With r2SCAN, we obtain for SrTcO3 [Pnma] an elongation of the equilibrium morphology of 1.01, an ECS flatness of 1.03, a weighted surface energy of the Wulff shape of 1.471 J/m² and a formation energy of a 5 nm nanoparticle of -2.283 eV per atom.

Calculations on AlB2-type MgB2 [P6/mmm] with r2SCAN yield an elongation of the equilibrium morphology of 1, an ECS flatness of 1.15, a fraction of the Wulff shape covered by the predominant {hkl} family of 46 %, a weighted surface energy of the Wulff shape of 1.967 J/m², a formation energy of a 5 nm nanoparticle of -0.035 eV per atom and a sphericity (Wulff construction) of 0.96.

With r2SCAN, we obtain for Hf₃B₃C [Cmcm, no. 63] an elongation of the equilibrium morphology of 1.05, an ECS flatness of 1.023, a weighted surface energy of the Wulff shape of 2.45 J/m², a formation energy of a 5 nm nanoparticle of -0.739 eV per atom and a sphericity (Wulff construction) of 0.87.

Calculations on ThZr2Co9 [R-3m] with r2SCAN yield an elongation of the equilibrium morphology of 1.05, an ECS flatness of 1, a fraction of the Wulff shape covered by the predominant {hkl} family of 28 %, a weighted surface energy of the Wulff shape of 2.09 J/m², a formation energy of a 5 nm nanoparticle of 0.085 eV per atom and a sphericity (Wulff construction) of 0.97.

With r²SCAN+rVV10, we obtain for In2SbAs [I-42d] an elongation of the equilibrium morphology of 1.01, an ECS flatness of 1, a fraction of the Wulff shape covered by the predominant {hkl} family of 59 %, a weighted surface energy of the Wulff shape of 0.62 J/m², a formation energy of a 5 nm nanoparticle of -0.114 eV per atom and a sphericity (Wulff construction) of 0.93.

With r2SCAN, we obtain for Pu2O2Te [I4/mmm] an elongation of the equilibrium morphology of 1, an ECS flatness of 1.41, a fraction of the Wulff shape covered by the predominant {hkl} family of 46 %, a weighted surface energy of the Wulff shape of 0.708 J/m², a formation energy of a 5 nm nanoparticle of -2.801 eV per atom and a sphericity (Wulff construction) of 0.91.

Calculations on Cu₂GeTe₂S [Imm2, no. 44] with r²SCAN+rVV10 yield an elongation of the equilibrium morphology of 1.03, an ECS flatness of 1.03, a fraction of the Wulff shape covered by the predominant {hkl} family of 28 %, a weighted surface energy of the Wulff shape of 0.454 J/m², a formation energy of a 5 nm nanoparticle of -0.073 eV per atom and a sphericity (Wulff construction) of 0.91.

Calculations on Au₃Tl₃P₂ [R3̄m, no. 166] with r²SCAN+rVV10 (remark: with most of the surface rearranged) yield an elongation of the equilibrium morphology of 1, an ECS flatness of 1.67, a fraction of the Wulff shape covered by the predominant {hkl} family of 25 %, a weighted surface energy of the Wulff shape of 0.50 J/m², a formation energy of a 5 nm nanoparticle of 0.081 eV per atom and a sphericity (Wulff construction) of 0.91.

With r2SCAN, we obtain for MgIn₂N₂ [R3̄m, no. 166] an elongation of the equilibrium morphology of 1.38, an ECS flatness of 1, a fraction of the Wulff shape covered by the predominant {hkl} family of 97 %, a weighted surface energy of the Wulff shape of 0.92 J/m², a formation energy of a 5 nm nanoparticle of -0.224 eV per atom and a sphericity (Wulff construction) of 0.804.

Calculations on Sc3Te2S2 [C2/m] with r²SCAN+rVV10 yield an elongation of the equilibrium morphology of 1.11, an ECS flatness of 1.24, a fraction of the Wulff shape covered by the predominant {hkl} family of 61 %, a weighted surface energy of the Wulff shape of 0.523 J/m², a formation energy of a 5 nm nanoparticle of -1.703 eV per atom and a sphericity (Wulff construction) of 0.82.

Calculations on platinum ditelluride [P3̄m1, no. 164] with r²SCAN+rVV10 yield an elongation of the equilibrium morphology of 1, an ECS flatness of 2.818, a fraction of the Wulff shape covered by the predominant {hkl} family of 41 %, a weighted surface energy of the Wulff shape of 0.50 J/m², a formation energy of a 5 nm nanoparticle of -0.307 eV per atom and a sphericity (Wulff construction) of 0.78.

Calculations on VRhAs [Pnma, no. 62] with r2SCAN yield an elongation of the equilibrium morphology of 1.03, an ECS flatness of 1.09, a fraction of the Wulff shape covered by the predominant {hkl} family of 38 %, a weighted surface energy of the Wulff shape of 1.601 J/m², a formation energy of a 5 nm nanoparticle of -0.431 eV per atom and a sphericity (Wulff construction) of 0.94.

With r²SCAN+U, we obtain for 4H-strontium manganite an elongation of the equilibrium morphology of 1.32, an ECS flatness of 1, a fraction of the Wulff shape covered by the predominant {hkl} family of 38 %, a weighted surface energy of the Wulff shape of 1.21 J/m², a formation energy of a 5 nm nanoparticle of -2.436 eV per atom and a sphericity (Wulff construction) of 0.93.

With r2SCAN, we obtain for CrP4 [C2/c] an elongation of the equilibrium morphology of 1.22, an ECS flatness of 1.189, a fraction of the Wulff shape covered by the predominant {hkl} family of 46 %, a weighted surface energy of the Wulff shape of 0.70 J/m² and a formation energy of a 5 nm nanoparticle of -0.215 eV per atom.

With r²SCAN+rVV10, we obtain for MgIn2SnAs4 [I-42m] an elongation of the equilibrium morphology of 1, an ECS flatness of 1.01, a fraction of the Wulff shape covered by the predominant {hkl} family of 50 %, a weighted surface energy of the Wulff shape of 0.76 J/m², a formation energy of a 5 nm nanoparticle of -0.212 eV per atom and a sphericity (Wulff construction) of 0.94.

With r²SCAN+rVV10, we obtain for Sr₂Ca₂P₃ [C2/m, no. 12] an elongation of the equilibrium morphology of 1.08, an ECS flatness of 1.061, a fraction of the Wulff shape covered by the predominant {hkl} family of 27 %, a weighted surface energy of the Wulff shape of 0.75 J/m², a formation energy of a 5 nm nanoparticle of -1.107 eV per atom and a sphericity (Wulff construction) of 0.92.

With r2SCAN, we obtain for CaFeO3 [Pnma] an elongation of the equilibrium morphology of 1.04, an ECS flatness of 1.01, a weighted surface energy of the Wulff shape of 1.006 J/m², a formation energy of a 5 nm nanoparticle of -2.189 eV per atom and a sphericity (Wulff construction) of 0.92.

With r2SCAN, we obtain for Ni2TiAl [Fm-3m] an elongation of the equilibrium morphology of 1, an ECS flatness of 1, a weighted surface energy of the Wulff shape of 1.993 J/m², a formation energy of a 5 nm nanoparticle of -0.431 eV per atom and a sphericity (Wulff construction) of 0.91.

With r²SCAN+rVV10, we obtain for Ti5Cu3 [P4/mmm] an elongation of the equilibrium morphology of 1 and a weighted surface energy of the Wulff shape of 2.27 J/m².

Calculations on In₃Te₂S₂ [C2/m, no. 12] with r²SCAN+rVV10 yield an elongation of the equilibrium morphology of 1.15, an ECS flatness of 1.05, a fraction of the Wulff shape covered by the predominant {hkl} family of 22 %, a weighted surface energy of the Wulff shape of 0.349 J/m², a formation energy of a 5 nm nanoparticle of -0.446 eV per atom and a sphericity (Wulff construction) of 0.92.

With r2SCAN, we obtain for NiIr₈ [I4/mmm, no. 139] an elongation of the equilibrium morphology of 1, an ECS flatness of 1, a fraction of the Wulff shape covered by the predominant {hkl} family of 63 %, a weighted surface energy of the Wulff shape of 2.57 J/m², a formation energy of a 5 nm nanoparticle of 0.316 eV per atom and a sphericity (Wulff construction) of 0.93.

Calculations on V₅AlC₂ [Immm, no. 71] with r2SCAN yield an elongation of the equilibrium morphology of 1.1, an ECS flatness of 1.044, a fraction of the Wulff shape covered by the predominant {hkl} family of 25 %, a weighted surface energy of the Wulff shape of 2.61 J/m², a formation energy of a 5 nm nanoparticle of -0.204 eV per atom and a sphericity (Wulff construction) of 0.95.

Calculations on barium metasilicate [C2/c, no. 15] with r2SCAN yield an elongation of the equilibrium morphology of 1.43, an ECS flatness of 1.08, a fraction of the Wulff shape covered by the predominant {hkl} family of 28 %, a weighted surface energy of the Wulff shape of 0.663 J/m², a formation energy of a 5 nm nanoparticle of -3.147 eV per atom and a sphericity (Wulff construction) of 0.89.

Calculations on Y₇ScO₁₂ [C2/c, no. 15] with r²SCAN+rVV10 yield an elongation of the equilibrium morphology of 1.01, an ECS flatness of 1.01, a fraction of the Wulff shape covered by the predominant {hkl} family of 50 %, a weighted surface energy of the Wulff shape of 1.22 J/m², a formation energy of a 5 nm nanoparticle of -3.753 eV per atom and a sphericity (Wulff construction) of 0.849.

Calculations on Y₂Cd [I4/mmm, no. 139] with r²SCAN+rVV10 yield an elongation of the equilibrium morphology of 1, an ECS flatness of 1, a weighted surface energy of the Wulff shape of 1.15 J/m², a formation energy of a 5 nm nanoparticle of 0.008 eV per atom and a sphericity (Wulff construction) of 0.94.

Calculations on TiMoN₂ [Pnma, no. 62] with r2SCAN yield an elongation of the equilibrium morphology of 1.08, an ECS flatness of 1.08, a fraction of the Wulff shape covered by the predominant {hkl} family of 31 %, a weighted surface energy of the Wulff shape of 1.807 J/m², a formation energy of a 5 nm nanoparticle of -0.959 eV per atom and a sphericity (Wulff construction) of 0.95.

Calculations on MgSnP2 [I-42d] with r²SCAN+rVV10 yield an elongation of the equilibrium morphology of 1.01, an ECS flatness of 1, a fraction of the Wulff shape covered by the predominant {hkl} family of 37 %, a weighted surface energy of the Wulff shape of 0.95 J/m², a formation energy of a 5 nm nanoparticle of -0.221 eV per atom and a sphericity (Wulff construction) of 0.957.

Calculations on Ru₆Al₅Ge [Cmmm, no. 65] with r²SCAN+rVV10 yield an elongation of the equilibrium morphology of 1, an ECS flatness of 1.017, a weighted surface energy of the Wulff shape of 2.71 J/m², a formation energy of a 5 nm nanoparticle of -0.373 eV per atom and a sphericity (Wulff construction) of 0.95.

Calculations on LuPd₂Ge [Pnma, no. 62] with r2SCAN yield an elongation of the equilibrium morphology of 1.02, an ECS flatness of 1.07, a fraction of the Wulff shape covered by the predominant {hkl} family of 20 %, a weighted surface energy of the Wulff shape of 1.405 J/m², a formation energy of a 5 nm nanoparticle of -0.715 eV per atom and a sphericity (Wulff construction) of 0.96.

With r²SCAN+rVV10, we obtain for DyCr₄Al₈ [I4/mmm, no. 139] an elongation of the equilibrium morphology of 1, an ECS flatness of 1, a fraction of the Wulff shape covered by the predominant {hkl} family of 28 %, a weighted surface energy of the Wulff shape of 1.82 J/m², a formation energy of a 5 nm nanoparticle of -0.073 eV per atom and a sphericity (Wulff construction) of 0.96.

Calculations on perovskite Ti₃AlC with r2SCAN yield an elongation of the equilibrium morphology of 1, an ECS flatness of 1, a fraction of the Wulff shape covered by the predominant {hkl} family of 65 %, a weighted surface energy of the Wulff shape of 2.272 J/m², a formation energy of a 5 nm nanoparticle of -0.397 eV per atom and a sphericity (Wulff construction) of 0.92.

With r²SCAN+rVV10, we obtain for lanthanum stannate [P2₁/c, no. 14] an elongation of the equilibrium morphology of 1.07, an ECS flatness of 1.1, a weighted surface energy of the Wulff shape of 1.021 J/m², a formation energy of a 5 nm nanoparticle of -2.560 eV per atom and a sphericity (Wulff construction) of 0.94.